Calculated properties

With HSE, we obtain for stibnite antimony trisulfide a calculated widest gap near the Fermi level of 1.821 eV and a calculated gap between filled and empty levels of 1.821 eV. As measured, it has a band gap of 1.7 eV (0 K).
Calculations on a neutral Hg-on-Ba antisite (7-fold site) in Ba2HgSb2 (space group Cmc21) (30-atom cell, from the pure elements) with HSE (remark: doubtful: it includes the strain energy of another functional's geometry) yield a defect formation energy of 3.0 eV.
With PET-MAD-S 1.6+D3(BJ) (machine-learned potential), we obtain for In₄Nb₂VPO₁₆ (space group Imm2, no. 44) a shear modulus (Hill average) of 40.06 GPa, a Young's modulus (Hill average) of 102.9 GPa, a highest zone-centre vibration of the computed cell of 1072 cm⁻¹, an energy of mixing from In2NbVO8 and In2NbPO8 in the Amm2 structure of 2.993 meV/atom, a Poisson's ratio (Hill average) of 0.285 and a longitudinal speed of sound in a polycrystal of 5.153 km/s.
With optPBE-vdW, we obtain for CsRbSb₂S₄(100) surface (space group C2, no. 5) (film 15.8 angstroms in thickness) an ionization energy of 4.5 eV.
Calculations on a neutral Co-on-Ir antisite defect (next to 2 Co and 10 Ir) in Ir-Co compound Ir₈Co (space group I4/mmm, no. 139) (cell size N_atoms = 27) with r²SCAN yield a density of states within about 0.4 eV of the Fermi level of 0.982 states/eV per atom, a spin polarisation near the Fermi level of 4.83 % and a largest spin moment on one atom of 1.913 μB.
With DFT-LDA, we obtain for CsAgTeS₃(001) surface (space group P2₁/c, no. 14) (film 12.2 angstroms in thickness) an ionization energy of 4.5 eV.
Calculations on the (11-20) surface of SrRhZnIn (space group R3m) (6.6 Å film) with GGA-PBEsol yield a surface energy of 0.9 J/m2.
Calculations on a neutral Pt monovacancy (next to 2 Ge and 10 Pt) in platinum germanide Pt₇Ge (space group Fm-3m, no. 225) (cell size N_atoms = 32) with r²SCAN yield a mean outward shift of the defect site's first shell of neighbours of -0.111 Å and a largest shift of a host atom of 0.361 Å.